Crystal	Symmetry	Functional	Remark	Result
(10-10) Bi2FeZr6 surface	P-62m	r2SCAN	-	γ_surf 1.2 J/m²
(120) Ga5As3Te3 surface	Pmm2	r2SCAN+rVV10	-	γ_surf 0.7 J/m²
(101) Sn3Se3S surface	P2_1/m	r2SCAN+rVV10	-	ionisation energy 5.1 eV
La6MnSn2S14	P3	HSE06	-	calculated band gap E_g 2.7 eV
Rh12Er2Ge7	P-6	r2SCAN, for the best-conducting or the mean polarisation	above a zero of ε1 at 0.43 eV that is too damped to count	lowest plasmon energy (best-conducting or mean polarization) 18.35 eV
CaAl4O7	C2/c	r2SCAN	-	BTE-calculated LTC along the a axis at 300 K using r2SCAN 8.83 W/m·K; b-axis κ_l at T = 300 K obtained by solving the BTE with the r²SCAN functional 7.98 W/m·K; c-axis lattice thermal conductivity at 300 K from the Boltzmann transport equation with r2SCAN 11.79 W/m·K; phonon mean free path at 50% cumulative lattice thermal conductivity at 300 K (BTE, r2SCAN) 39.3 nm; average lattice thermal conductivity κ_L at 300 K without isotope scattering (Boltzmann transport equation, r2SCAN) 9.69 W/m·K; four-phonon contribution to the total scattering rate of heat-carrying phonons at 300 K (BTE, r2SCAN) 6.9 %
Hf3MgN4	Pm-3m	r2SCAN	-	bulk modulus B 260 GPa
wurtzite ZnTe	P63mc	r2SCAN+rVV10, for one domain at 0 K	-	absolute value of the piezoelectric charge constant d_33 along the c axis 1.0 pC/N
Ho6ZnS4	Cmcm	the free ion's multiplets	-	effective magnetic moment of the free f ion at 300 K 10.5 μ_B
Tb2Sn2O7	Fd-3m	r2SCAN	-	static relative permittivity 18
Bi5KS8	Cm	r2SCAN+rVV10	-	calculated band gap E_g 1.2 eV
GeSb4Se7	P-3m1	vdW-DF-cx	-	cell volume per atom 26 A^3/atom
Ag3Pt	Pm-3m	isotropic Eliashberg theory in r2SCAN	-	isotropic Eliashberg T_c 0.0 K
(201) ordered BeTe0.75Se0.25 surface	P-4m2	r2SCAN+rVV10	may be polar	γ_surf 0.7 J/m²
antiperovskite Sr3GeO	Pnma	HSE06	-	calculated smallest valence-to-conduction band separation at the same k-point 0.78 eV
zinc-blende Ge0.5Si0.5	-	HSE06	-	lattice thermal conductivity along the most conductive direction at 300 K from the Boltzmann transport equation with HSE06 136.17 W/m·K; κ_L enhancement of the isotopically pure crystal over natural abundance at 300 K in HSE06 49.9 %